Compound  Space group  System  experimental value  Theory  Remark  Result
LaYNi₄Ga₂  P6̄m2, No. 187  Gaᵢ×, 32-atom cell, from the pure elements  -  PBEsol  -  formation energy E_f 0.32 eV
Nb₃Ir₅  Amm2, No. 38  -  -  PET-OMat-S (machine-learned potential)  -  V/N 15.7 Å3/atom
Y₂ScIn₂  P4/mbm, No. 127  -  -  LDA  -  density of electronic states g(E) within roughly 0.2 eV on either side of the Fermi level 1.020 states/eV per atom
HfNbMn₂  P4/mmm, No. 123  (1 1 0) surface, 4.3 Å film  -  MVS  -  density of electronic states g(E) within roughly 0.2 eV on either side of the Fermi level 0.919 states/eV per atom; spin polarization around the Fermi energy -21.67 %; largest on-site spin moment 2.953 μ_B
SrAuAl4Ge2  R-3m  neutral Au-on-Ge antisite, 32-atom cell  -  BLYP  -  density of electronic states g(E) within roughly 0.4 eV on either side of the Fermi level 0.242 states/eV per atom
V₇Ru₅  Cmmm, No. 65  (0 1 0) surface, 6.3 Å film  -  r2SCAN  -  calculated electronic band gap 0.00 eV
Mn₆Co₅Ge  Cmmm, No. 65  -  -  PBEsol  -  unit-cell parameter a 4.019 Å; unit-cell parameter b 12.06 Å; c-axis lattice parameter 5.700 Å; crystallographic density D_x 8.377 g/cm^3; average nearest-neighbor distance 2.439 Å; mean nearest-neighbour (NN) distance of cobalt for a coordination number of 8 2.458 Å
PtPd₅GeSi₂  Amm2, No. 38  (0 1 0) surface, 5.6 Å film  -  HSE12s  doubtful: the k-mesh, or the interpolation on it, may be too coarse  vacuum work function 4.63 eV
Sr₂CoReO₆  P2₁/c, No. 14  -  -  r2SCAN+rVV10  not the ground state; doubtful: it includes the strain energy of another functional's geometry  formation enthalpy -2.40 eV/atom
Zr₄Ta₂C₅  C2/m, No. 12  -  -  r2SCAN  -  shortest interatomic distance 2.146 Å
Cs2VOF5  I4mm  -  -  N12-SX  -  calculated electronic band gap 4.82 eV
Ba2Pd4Zn3Ga  P-4m2  neutral Ga-on-Zn antisite (4-fold site), 30-atom cell  -  r2SCAN  -  average outward movement of the atoms coordinating the defect site -0.030 Å; largest atomic shift in the host crystal 0.048 Å
ordered InP₀.₅Sb₀.₅  C2, No. 5  (1 0 0) surface, 10.9 Å film  -  HSE06  -  calculated smallest direct gap 1.282 eV
AgZnPO₄  I4̄, No. 82  -  -  PBEsol  -  formation enthalpy -1.64 eV/atom
Sn₂Sb₂Te₅  Cm, No. 8  Va_Sb× (site 2 of 2), 36-atom cell  -  PBEsol  -  average outward movement of the atoms coordinating the defect site 0.054 Å; largest atomic shift in the host crystal 0.507 Å
Ti₂Pt₂SSe₇  P3m1, No. 156  -  -  HSE03  doubtful: the average over energy may be far from the value at the Fermi level itself, and can even change the other way  density of electronic states g(E) within roughly 0.4 eV on either side of the Fermi level 0.209 states/eV per atom
Y₅Ge₃O  P6₃/mcm, No. 193  Sc_Y (8-fold site), 1 in 20  -  HSE06  -  density of electronic states g(E) within roughly 0.4 eV on either side of the Fermi level 0.329 states/eV per atom
Ti₂VCN₂  I4mm, No. 107  Va_C×, 30-atom cell, from the pure elements  -  PBEsol  -  formation energy E_f 0.78 eV
TaMo  I4/mmm, No. 139  Ti_Ta (8-fold site), 1 in 16  -  r2SCAN+SOC  doubtful: it includes the strain energy of another functional's geometry  substitution energy 0.21 eV
andalusite (Al₂SiO₅)  -  -  formation enthalpy -2590 kJ/mol (andalusite, 298 K, assessed for consistency with phase equilibria)  MS2  doubtful: it includes the strain energy of another functional's geometry  formation enthalpy -3.14 eV/atom
MgCdSSe  Cm  (010) surface, 6.3 Å film  -  LDA  doubtful: it includes the strain energy of another functional's geometry  γ_surf 0.54 J m⁻²
SrMg₂O₃  Immm, No. 71  -  -  PBEsol  -  formation enthalpy -2.71 eV/atom
HMnCl₃  -  2D sheet  -  TASK  -  largest on-site spin moment 4.633 μ_B
NiIn₆Bi₂  P6̄2m, No. 189  -  -  r2SCAN+rVV10  doubtful  density of electronic states g(E) within roughly 0.2 eV on either side of the Fermi level 0.394 states/eV per atom
MnFe₆Pt₂Ni  P4mm, No. 99  -  -  r2SCAN  -  density of electronic states g(E) within roughly 0.4 eV on either side of the Fermi level 0.687 states/eV per atom; spin polarization around the Fermi energy -11.67 %; largest on-site spin moment 3.158 μ_B
InSbSe  -  Pb_Sb (site 2 of 2) in a sheet, 1 in 12  -  HSE06  doubtful: it includes the strain energy of another functional's geometry  substitution energy 1.08 eV
ScTi₅Co₆  Immm, No. 71  (0 0 1) surface, 6.3 Å film  -  r2SCAN  doubtful  γ_surf 2.48 J m⁻²
RuPb₂  P4/mmm, No. 123  -  -  PET-OMAD-S (machine-learned potential)  -  V/N 23.6 Å3/atom
Y2Ta2C3  C2/m  (001) surface, 16.3 Å film  -  HSE12s  -  calculated electronic band gap 0.00 eV
TiS₂I₂  -  Hf_Ti in a sheet, 1 in 8  -  r2SCAN+D3(BJ)  -  E_vac − E_VBM 6.10 eV
Ba6Pt2Au  P-31m  Y substituting for Ba, 1 in 18  -  HSE06  -  density of electronic states g(E) within roughly 0.4 eV on either side of the Fermi level 0.610 states/eV per atom
Cu2ZnSnS4  I-42m  Zr substituting for Sn, 1 in 4  -  HSE06  -  substitution energy -2.93 eV